Computed values

ordered Sr0.5Ca0.5Te (R-3m)
functional: AM05
remark: doubtful: it includes the strain energy of another functional's geometry
total energy with respect to the P4/mmm structure: -14.41 meV per atom